Task: estimate the GGA-PBEsol result for tetragonal Ta2Ru (space group P4/mmm, tetragonal).
Answer: DOS near EF (about ±0.2 eV) 0.830 states/eV per atom, free-carrier plasma energy averaged over all directions 3.978 eV, Drude ħω_p (ab-plane component) 4.356 eV, ωp ∥ c 3.087 eV, mean ρ0 × λ over crystal directions 12.66 10⁻¹⁶ Ω m² and in-plane ρ0 × λ (⊥ c) 10.51 10⁻¹⁶ Ω m²

Task: estimate the GGA-PBEsol result for orthorhombic Hf2TaVC4 (space group Cmmm, orthorhombic).
Answer: DOS near EF (about ±0.2 eV) 0.398 states/eV per atom, VRH shear modulus G 206.2 GPa, Hill Young's modulus EH 496.1 GPa, Poisson's ratio νH in the Hill approximation 0.203, polycrystalline longitudinal sound velocity 6.798 km/s and polycrystalline shear wave velocity 4.152 km/s

Task: estimate the GGA-PBEsol result for trigonal Cu3O (space group P-31m, trigonal).
Answer: DOS near EF (about ±0.2 eV) 0.238 states/eV per atom

Q: What does optB86b-vdW give for YNiHgSi2 (space group I-4m2)?
A: The DOS near EF (about ±0.2 eV) is 0.249 states/eV per atom.

Q: What does SG4 give for tetragonal V8Pd (space group I4/mmm, tetragonal)?
A: The DOS near EF (about ±0.2 eV) is 1.029 states/eV per atom.

Task: estimate the LDA result for rhombohedral La2RhAu (space group R3m, rhombohedral).
Answer: DOS near EF (about ±0.2 eV) 0.582 states/eV per atom and average Fermi velocity 3.176 10⁵ m/s

Q: What does WC give for Sc2SiTe (space group R-3m) (+2% biaxial strain in the (10-10) plane, other dimensions held)?
A: The DOS near EF (about ±0.2 eV) is 0.208 states/eV per atom and the average Fermi velocity is 5.264 10⁵ m/s.

Task: estimate the optB86b-vdW result for MgY2Zn (space group Fm-3m).
Answer: DOS near EF (about ±0.2 eV) 1.127 states/eV per atom and average Fermi velocity 2.537 10⁵ m/s

Task: estimate the LDA result for rhombohedral CaYSe2 (space group R-3m, rhombohedral).
Answer: DOS near EF (about ±0.2 eV) 0.377 states/eV per atom and average Fermi velocity 6.145 10⁵ m/s

Q: What does r²SCAN give for trigonal Ge3C (space group P-3m1, trigonal) (lattice fixed to that of Si3C)?
A: The DOS near EF (about ±0.2 eV) is 0.164 states/eV per atom.

Q: What does HSE06 give for cubic TiCu2Al (space group Fm-3m, cubic) (+1.5% [110] uniaxial strain)?
A: The DOS near EF (about ±0.2 eV) is 0.337 states/eV per atom, the average Fermi velocity is 6.399 10⁵ m/s, the strain-induced change in total energy is 0.903 meV per atom and the σ (uniaxial, tension positive) is 1.693 GPa.

Q: What does WC give for tetragonal Sc2RuIn (space group P4/mmm, tetragonal) (pressure: 6 GPa)?
A: The DOS near EF (about ±0.2 eV) is 0.355 states/eV per atom and the average Fermi velocity is 5.482 10⁵ m/s.

Task: estimate the r²SCAN result for LaAgZnAl2 (space group Imm2).
Answer: DOS near EF (about ±0.2 eV) 0.430 states/eV per atom, free-carrier plasma energy averaged over all directions 4.866 eV and mean ρ0 × λ over crystal directions 14.81 10⁻¹⁶ Ω m²

Task: estimate the rVV10 result for tetragonal ZnLaPt (space group P4/nmm, tetragonal).
Answer: DOS near EF (about ±0.2 eV) 0.649 states/eV per atom

Task: estimate the AM05 result for orthorhombic HgSnSe (space group Cmme, orthorhombic).
Answer: DOS near EF (about ±0.2 eV) 0.129 states/eV per atom

Task: estimate the HSE06 result for rhombohedral SrAg2Ga (space group R-3m, rhombohedral).
Answer: DOS near EF (about ±0.2 eV) 0.455 states/eV per atom and average Fermi velocity 7.295 10⁵ m/s

Q: What does r2SCAN+SOC give for orthorhombic Cu2SiSe3 (space group Imm2, orthorhombic)?
A: The DOS near EF (about ±0.2 eV) is 0.074 states/eV per atom.

Q: What does r²SCAN give for tetragonal ZrSn (space group P4/mmm, tetragonal)?
A: The DOS near EF (about ±0.2 eV) is 0.480 states/eV per atom, the free-carrier plasma energy averaged over all directions is 5.301 eV, the Drude ħω_p (ab-plane component) is 5.785 eV, the ωp ∥ c is 4.169 eV, the mean ρ0 × λ over crystal directions is 13.30 10⁻¹⁶ Ω m² and the in-plane ρ0 × λ (⊥ c) is 11.60 10⁻¹⁶ Ω m².

Q: What does r2SCAN+SOC give for Ti2GaN MAX phase (lattice fixed to that of Ti2AlN)?
A: The DOS near EF (about ±0.2 eV) is 0.401 states/eV per atom.

Q: What does r2SCAN+SOC give for orthorhombic NbHfAl (space group Imma, orthorhombic)?
A: The DOS near EF (about ±0.2 eV) is 0.905 states/eV per atom.

Task: estimate the r²SCAN result for rhombohedral Pd3Si2 (space group R-3m, rhombohedral) (+1.2% (0001) biaxial strain).
Answer: DOS near EF (about ±0.2 eV) 0.455 states/eV per atom and avg. in-plane stress (+ = tension) 2.377 GPa

Task: estimate the GGA-PBEsol result for orthorhombic Mn3Ga2Al (space group Cmmm, orthorhombic) (+3% shear, axes [010] and [001]).
Answer: DOS near EF (about ±0.2 eV) 0.498 states/eV per atom, electron spin polarization in an energy window around EF -33.27 %, maximum atom-resolved spin moment 2.426 μB, strain-induced change in total energy 4.177 meV per atom and stress in shear 3.486 GPa

Q: What does GGA-PBEsol give for Ta2NbMoP4 (space group P3m1)?
A: The DOS near EF (about ±0.2 eV) is 0.315 states/eV per atom, the VRH shear modulus G is 136.4 GPa, the Hill Young's modulus EH is 338.0 GPa, the elastic stiffness coefficient c11 is 320.3 GPa, the elastic stiffness coefficient c12 is 115.3 GPa and the elastic stiffness coefficient c13 is 168.8 GPa.

Q: What does r²SCAN give for rhombohedral Sn9Si (space group R3m, rhombohedral)?
A: The DOS near EF (about ±0.2 eV) is 0.041 states/eV per atom.

Task: estimate the GGA-PBEsol result for orthorhombic CuSn4 (space group Ccce, orthorhombic).
Answer: DOS near EF (about ±0.2 eV) 0.431 states/eV per atom

Task: estimate the HISS result for MgRh2NiC (space group P4/mmm).
Answer: DOS near EF (about ±0.2 eV) 0.077 states/eV per atom, VRH shear modulus G 107.2 GPa, Hill Young's modulus EH 277.6 GPa, elastic stiffness coefficient c11 421.9 GPa, elastic stiffness coefficient c12 166.4 GPa and elastic stiffness coefficient c13 128.3 GPa

Q: What does GGA-PBEsol give for tetragonal TaVFe4Ga2 (space group I4/mmm, tetragonal)?
A: The DOS near EF (about ±0.2 eV) is 0.266 states/eV per atom, the VRH shear modulus G is 121.9 GPa, the Hill Young's modulus EH is 312.6 GPa, the elastic stiffness coefficient c11 is 405.7 GPa, the elastic stiffness coefficient c12 is 128.1 GPa and the elastic stiffness coefficient c13 is 179.5 GPa.

Q: What does r2SCAN-L give for hexagonal AuNiO2 (space group P63/mmc, hexagonal)?
A: The DOS near EF (about ±0.2 eV) is 0.423 states/eV per atom, the electron spin polarization in an energy window around EF is 97.00 % and the maximum atom-resolved spin moment is 0.984 μB.

Q: What does optB88-vdW give for rhombohedral Y2ZrN2 (space group R-3m, rhombohedral)?
A: The DOS near EF (about ±0.2 eV) is 0.446 states/eV per atom.

Task: estimate the GGA-PBEsol result for cubic CaAuCu4 (space group F-43m, cubic).
Answer: DOS near EF (about ±0.2 eV) 0.497 states/eV per atom, VRH shear modulus G 37.23 GPa, Hill Young's modulus EH 100.8 GPa, elastic stiffness coefficient c11 159.7 GPa, elastic stiffness coefficient c12 92.13 GPa and elastic stiffness coefficient c44 39.71 GPa

Task: estimate the GGA-PBEsol result for LaRhGa5 (space group P4/mmm).
Answer: DOS near EF (about ±0.2 eV) 0.317 states/eV per atom, VRH shear modulus G 52.22 GPa, Hill Young's modulus EH 131.2 GPa, elastic stiffness coefficient c11 164.7 GPa, elastic stiffness coefficient c12 42.22 GPa and elastic stiffness coefficient c13 58.03 GPa

Task: estimate the MS0 result for hexagonal TiRu3 (space group P63/mmc, hexagonal).
Answer: DOS near EF (about ±0.2 eV) 1.152 states/eV per atom